{"formula": "rhombohedral GaCuOS", "sg": "#166", "xc": "optB88-vdW", "remark": "doubtful: it includes the strain energy of another functional's geometry", "ΔEf [eV/atom]": -0.85}
{"formula": "tetragonal Zn₂Sc₂Zr", "sg": "#139", "xc": "SevenNet-l3i5 (machine-learned potential)", "ΔEf [eV/atom]": -0.17}
{"formula": "trigonal B₃AlP₂Sb₂", "sg": "#156", "xc": "GGA-PBEsol", "ΔEf [eV/atom]": 0.11}
{"formula": "tetragonal La₃Zn₂Ga", "sg": "#123", "xc": "r2SCAN+SOC", "ΔEf [eV/atom]": -0.42}
{"formula": "orthorhombic La₂Ni₈PtSi", "sg": "#71", "xc": "MS1", "remark": "doubtful: it includes the strain energy of another functional's geometry", "ΔEf [eV/atom]": -0.43}
{"formula": "hexagonal V₄SnN₂O", "sg": "#187", "xc": "r2SCAN meta-GGA", "ΔEf [eV/atom]": -1.10}
{"formula": "trigonal Sn₃STe₅", "sg": "#156", "xc": "DFT-LDA", "ΔEf [eV/atom]": -0.15}
{"formula": "triclinic Ag₂InScSe₃S", "sg": "#1", "xc": "r2SCAN+SOC", "remark": "doubtful: it includes the strain energy of another functional's geometry", "ΔEf [eV/atom]": -0.86}
{"formula": "Mg5Ni", "sg": "P4/mmm", "xc": "r2SCAN meta-GGA", "ΔEf [eV/atom]": -0.03}
{"formula": "MgInSc2Ni", "sg": "Cmcm", "xc": "HSE06 hybrid DFT", "ΔEf [eV/atom]": -0.38}
{"formula": "tetragonal Co₄Ni₄AsP₃", "sg": "#107", "xc": "WC", "remark": "doubtful: it includes the strain energy of another functional's geometry", "ΔEf [eV/atom]": -0.51}
{"formula": "tetragonal MgAl₂Se₄", "sg": "#97", "xc": "r2SCAN meta-GGA", "ΔEf [eV/atom]": -0.97}
{"formula": "V2CGe", "sg": "R3m", "xc": "BLYP", "ΔEf [eV/atom]": -0.43}
{"formula": "orthorhombic HfSiGe₂O₈", "sg": "#65", "xc": "GGA-PBEsol", "ΔEf [eV/atom]": -2.42}
{"formula": "SrCuSi3", "sg": "I4mm", "xc": "rSCAN", "ΔEf [eV/atom]": -0.26}
{"formula": "tetragonal Cu₃BiS₄", "sg": "#121", "xc": "TM", "remark": "doubtful: it includes the strain energy of another functional's geometry", "ΔEf [eV/atom]": -0.17}
{"formula": "Mo3B4", "sg": "Immm", "xc": "GGA-PBEsol", "ΔEf [eV/atom]": -0.49}
{"formula": "tetragonal Li₂PbGeS₄", "sg": "#121", "xc": "OFR2", "ΔEf [eV/atom]": -0.90}
{"formula": "orthorhombic Ti₂NbAl₅", "sg": "#25", "xc": "rev-vdW-DF2", "ΔEf [eV/atom]": -0.40}
{"formula": "rhombohedral Pb₆SnS₇", "sg": "#166", "xc": "SOGGA11", "remark": "doubtful: it includes the strain energy of another functional's geometry", "ΔEf [eV/atom]": -0.42}
{"formula": "tetragonal TiNbN", "sg": "#129", "xc": "PET-OMat-S (machine-learned potential)", "ΔEf [eV/atom]": -1.13}
{"formula": "rhombohedral ScMnFeCo₃", "sg": "#160", "xc": "r2SCAN+rVV10", "ΔEf [eV/atom]": -0.26}
{"formula": "InGa3Sb4", "sg": "Pm", "xc": "GGA-PBEsol", "ΔEf [eV/atom]": -0.09}
{"formula": "trigonal Pd₃InCu₂", "sg": "#164", "xc": "WC", "ΔEf [eV/atom]": -0.08}